{"formula": "Aurivillius-phase CaBi2Ta2O9", "sg": "Cmc21", "xc": "DFT (r2SCAN)", "shear modulus μ [GPa]": 67.3, "Young's modulus of elasticity [GPa]": 159, "lateral contraction ratio ν": 0.18, "D_calc [g cm⁻³]": 8.55, "bulk modulus [GPa]": 81.3, "A^U": 0.24}